First-principles data

Within HSEsol+SOC, In4N3As [P3m1, trigonal] is found to have a volume per atom of 18 Å^3/atom.
Within PET-OMat-S (machine-learned potential), Hf2Zr3In [P4/mmm, tetragonal] is found to have an elastic tensor component C44 of 56.36 GPa, a Poisson's ratio ν_H in the Hill approximation of 0.321, a polycrystalline P-wave velocity of 3.793 km s⁻¹, a polycrystalline transverse sound velocity of 1.948 km s⁻¹ and a Debye characteristic temperature from elastic data of 228.8 K.
LaCo2Al2B [P4/mmm, tetragonal] was studied in DFT (PBEsol) (remark: without LO-TO splitting), where its highest Γ-point phonon frequency equals 580 cm-1.
Within DFT (PBEsol), CaPd2As2 [I4/mmm, tetragonal] is found to have a bulk elastic modulus of 101 GPa.
Within DFT (PBEsol), Ag5Co [P4/mmm, tetragonal] is found to have a polycrystalline transverse sound velocity of 1.956 km s⁻¹ and a Debye characteristic temperature from elastic data of 262.1 K.
Within hybrid DFT (HSE06), W3S8O [Cmmm] (at 6 GPa) is found to have a minimum optical phonon frequency ω_min at the Γ point (imaginary modes negative) of -499.4 cm-1.
Within DFT (PBEsol), MgCdZn2S4 [R3m, rhombohedral] (uniaxially strained by -1.2% along [11-20]) is found to have a calculated band gap of 1.6 eV.
MgAu2SiTe4 [I-42m, tetragonal] was studied in DFT (r2SCAN) (remark: doubtful: the gap is so narrow that the bands may be inverted), where its hole conductivity effective mass (directional harmonic mean) equals 0.093 m0.
Within N12, Ti2MoAl3 [P2/m, monoclinic] is found to have a volume per atom of 15 Å^3/atom.
Rb3KSe2 [P-4m2, tetragonal] was studied in hybrid DFT (HSE06), where its calculated band gap equals 2.7 eV.
YScInN3 [P3m1, trigonal] was studied in DFT (PBEsol), where its bulk elastic modulus equals 185 GPa.
Within AM05, PdNiAuIn [Pmmm, orthorhombic] (-3% (001) biaxial strain) is found to have a volume per atom of 15 Å^3/atom.